Calculated properties

Within HSE06 hybrid DFT, NpSn3 (space group Pm-3m) (+3% biaxial strain in the (001) plane) is found to have a N(E) within ~0.4 eV of E$_{F}$ of 0.518 states/eV per atom and a largest local spin magnetic moment μ$_{spin}$ of 3.923 μB. Experiment gives unstrained NpSn3 (Pm-3m) an ordered moment of 0.28 μB (for Np).
Within DFT (PBEsol), La$_{3}$Y$_{3}$Pd$_{8}$ (space group R3) is found to have a N(E) within ~0.4 eV of E$_{F}$ of 0.555 states/eV per atom.
Within r2SCAN+rVV10, Nb3Ru5Ir4 (space group Pmmm) (on the lattice of Nb3Ru5Co4) is found to have a N(E) within ~0.4 eV of E$_{F}$ of 0.687 states/eV per atom.
Within DFT-LDA, WFePt6 (space group P4/mmm) is found to have a N(E) within ~0.4 eV of E$_{F}$ of 0.980 states/eV per atom and a largest local spin magnetic moment μ$_{spin}$ of 2.987 μB.